Calculated properties

B2 TiZn (110), slab thickness = 4.4 Å by PBE (remark: doubtful: it includes the strain energy of another functional's geometry) → E_surf 2.0 J/m²
RuNiAl2 (110) (P4/mmm, No. 123), slab thickness = 6.3 Å by LDA (remark: doubtful: it includes the strain energy of another functional's geometry) → E_surf 2.4 J/m²
ZrTiGeSi3 (100) (C2, No. 5), slab thickness = 6.5 Å by LDA → E_surf 1.9 J/m²
ZrTiCS (11-20) (R3m, No. 160), slab thickness = 8.4 Å by vdW-DF-cx (remark: doubtful: it includes the strain energy of another functional's geometry) → E_surf 2.5 J/m²
BiAs (bismuth arsenide) (R3m, No. 160), (11-20) surface plane, slab thickness = 16.7 Å by PBE (remark: doubtful: it includes the strain energy of another functional's geometry) → E_surf 0.4 J/m²
orthorhombic tridymite (silica) (C2221, No. 20), (110) surface plane, slab thickness = 13.2 Å by PBE+D3(BJ) (remark: doubtful: it includes the strain energy of another functional's geometry) → E_surf 1.9 J/m²; vs experiment: SiO2 (amorphous): mean surface energy = 0.259 J/m² (296 K, surface enthalpy, dried precipitated silica gel, heat of solution calorimetry)
WGeSi (I4mm), (110) surface, 6.9 Å film by PBE (remark: doubtful: it includes the strain energy of another functional's geometry) → E_surf 1.9 J/m²
orthorhombic nickel germanide (001) (Pnma, No. 62), slab thickness = 5.8 Å by PBE → E_surf 1.3 J/m²
NaCrSe2 (11-20) (R-3m, No. 166), slab thickness = 7.4 Å by r2SCAN → E_surf 0.8 J/m²
C40 vanadium disilicide (0001), slab thickness = 10.6 Å by PBEsol (remark: doubtful: it includes the strain energy of another functional's geometry) → E_surf 2.5 J/m²
HfTaSi4 (100) (Pmma, No. 51), slab thickness = 7.2 Å by LDA → E_surf 1.6 J/m²
Ba2AgSb (Fm-3m), (110) surface, 14.8 Å film by PBE+D3(BJ) → E_surf 0.7 J/m²
Li3AlGa2S3Se3 (010) (Cm, No. 8), slab thickness = 16.5 Å by MACE-MPA-0 (machine-learned potential) → E_surf 0.3 J/m²
VPtSi (110) (F-43m, No. 216), slab thickness = 8.1 Å by LDA (remark: doubtful: it includes the strain energy of another functional's geometry) → E_surf 2.2 J/m²
vacancy-ordered double perovskite cesium hexabromostannate (111) (Fm-3m, No. 225), slab thickness = 6.2 Å by r2SCAN → E_surf 0.1 J/m²
Pb2SnSeTe2 (10-10) (P-3m1, No. 164), slab thickness = 3.9 Å by PBE → E_surf 0.4 J/m²
FeRu (001) (Fd-3m, No. 227), slab thickness = 5.5 Å by optB88-vdW (remark: not the ground state) → E_surf 2.9 J/m²
orthorhombic platinum silicide (001) (Pnma, No. 62), slab thickness = 9.0 Å by PET-OMat-S (machine-learned potential) → E_surf 1.4 J/m²
CdZnTe2 (11-20) (P3m1, No. 156), slab thickness = 4.4 Å by PBE (remark: doubtful: it includes the strain energy of another functional's geometry) → E_surf 0.2 J/m²
HfTiN2 (P4/mmm), (110) surface, 8.7 Å film by LDA → E_surf 1.8 J/m²
CoFe (Imma), (001) surface, 8.1 Å film by PBE → E_surf 2.3 J/m²
W2Mo (001) (I4/mmm, No. 139), slab thickness = 4.7 Å by LDA (remark: doubtful: it includes the strain energy of another functional's geometry) → E_surf 4.6 J/m²
PtNiAl2 (100) (I4/mmm, No. 139), slab thickness = 6.2 Å by r2SCAN → E_surf 1.5 J/m²
Ti3NbN4 (11-20) (R-3m, No. 166), slab thickness = 7.4 Å by LDA → E_surf 3.1 J/m²